DFT results

Q: What does rev-vdW-DF2 give for the (11-20) surface of La$_{2}$RhAs$_{2}$ in P6$_{3}$/mmc, #194 (6.4 Å film)?
A: The calculated energy gap is 0.00 eV.

Task: estimate the HSEsol+SOC result for the (010) surface of K4ThO4 in C2/m (3.7 Å film).
Answer: calculated energy gap 2.17 eV

Q: What does GGA-PBEsol give for the (100) surface of PdAu2Zn6 in C2/m (4.2 Å film)?
A: The calculated energy gap is 0.00 eV.

Task: estimate the HSE06 result for the (11-20) surface of PdAuSnBi in P3m1, #156 (8.6 Å film).
Answer: calculated energy gap 0.00 eV

Q: What does HSE06 give for a (101) film of Ta4GeSi (about 8 Å thick, with Pd for the outermost Ge)?
A: The calculated energy gap is 0.00 eV.

Q: What does r²SCAN give for Hf$_{3}$Ru$_{3}$Ge$_{2}$Si in P-62m, #189?
A: The calculated energy gap is 0.00 eV.

Q: What does PBEsol+D3(BJ) give for the (100) surface of potassium borohydride (KBH$_{4}$) in P4$_{2}$/nmc, #137 (11.6 Å film)?
A: The calculated energy gap is 5.75 eV.

Task: estimate the GGA-PBEsol result for the (11-20) surface of SnGe$_{8}$C in R3m, #160 (3.9 Å film).
Answer: calculated energy gap 0.00 eV

Task: estimate the HSE06 result for a film, in (110) orientation, of Zr$_{3}$Ag$_{5}$ (about 7 Å thick).
Answer: calculated energy gap 0.00 eV

Task: estimate the HSE06 result for the (110) surface of NbW$_{3}$Mo$_{2}$ in P4/mmm, #123 (8.9 Å film).
Answer: calculated energy gap 0.00 eV

Q: What does GGA-PBEsol give for Ba$_{3}$Mg$_{3}$In$_{2}$Ge in P-62m, #189?
A: The calculated energy gap is 0.00 eV.

Task: estimate the HSE03 result for Na2BeGeSe4 in I-4.
Answer: calculated energy gap 2.84 eV

Q: What does HSE06 give for RuPSe in P2$_{1}$/c, #14?
A: The calculated energy gap is 0.81 eV.

Q: What does TASK give for PdSiS$_{3}$ in C2/m, #12?
A: The calculated energy gap is 1.55 eV.

Q: What does TM give for HgSiO$_{3}$ in R-3c, #167?
A: The calculated energy gap is 1.22 eV.

Q: What does GGA-PBEsol give for the (001) surface of KAuS$_{3}$ in C2/c, #15 (6.9 Å film)?
A: The calculated energy gap is 1.75 eV.

Q: What does HSE06 give for ScCr$_{2}$W$_{3}$ in Cm, #8?
A: The calculated energy gap is 0.00 eV.

Task: estimate the HISS result for Sc$_{2}$Co$_{3}$Si in P6$_{3}$/mmc, #194.
Answer: calculated energy gap 0.00 eV

Measurements on bulk Bi2CuO4 (P4/ncc) find a band gap of 1.7 eV.
Q: What does HSE06 give for the (100) surface of copper bismuth oxide (Bi$_{2}$CuO$_{4}$) in I4/mmm, #139 (9.8 Å film)?
A: The calculated energy gap is 0.00 eV.

Task: estimate the PBEsol+D3(BJ) result for Ga4NAsPSb in C2.
Answer: calculated energy gap 0.59 eV

Task: estimate the HSE06 result for Ga$_{2}$GeBi in I-42d, #122.
Answer: calculated energy gap 0.00 eV

Q: What does HISS give for the (100) surface of Mg$_{6}$CuZn in I4/mmm, #139 (11.0 Å film)?
A: The calculated energy gap is 0.00 eV.

Q: What does HSE06 give for the (11-20) surface of Cd$_{4}$ZnSSe$_{4}$ in R3m, #160 (6.3 Å film)?
A: The calculated energy gap is 2.46 eV.

Q: What does HSE06 give for the (10-10) surface of BaSrTe$_{2}$ in R-3m, #166 (8.3 Å film)?
A: The calculated energy gap is 1.41 eV.

Q: What does HSE06 give for the (110) surface of LaCu$_{2}$F$_{6}$ in C2/m, #12 (7.4 Å film)?
A: The calculated energy gap is 0.57 eV.

Task: estimate the PBEsol+U+D4 result for a freestanding sheet of uranyl metaborate (UB$_{2}$O$_{6}$) in C2/c, #15 (1 layer).
Answer: calculated energy gap 4.09 eV

Q: What does LDA give for the (110) surface of ScNbRuRh in F-43m, #216 (8.9 Å film)?
A: The calculated energy gap is 0.00 eV.

Q: What does HSE06+D3(BJ) give for W$_{2}$S$_{2}$TeSe in Imm2, #44?
A: The calculated energy gap is 0.58 eV.

As measured, ZnGa2Te4 (defect chalcopyrite, I-4) has a band gap of 1.35 eV (298 K, structure uncertain).
Q: What does HSE06 give for zinc gallium telluride (ZnGa$_{2}$Te$_{4}$) in I-42m, #121?
A: The calculated energy gap is 1.13 eV.

Task: estimate the r2SCAN-L result for the (100) surface of Y$_{2}$Pd$_{2}$In in P4/mbm, #127 (15.3 Å film).
Answer: calculated energy gap 0.00 eV

Task: estimate the r²SCAN result for the (010) surface of MgCdTe$_{2}$ in Cm, #8 (4.6 Å film).
Answer: calculated energy gap 2.87 eV

Task: estimate the HSE06+D3 result for a freestanding sheet of Sn$_{2}$ZnO$_{3}$ in Pmmn, #59 (1 layer).
Answer: calculated energy gap 3.58 eV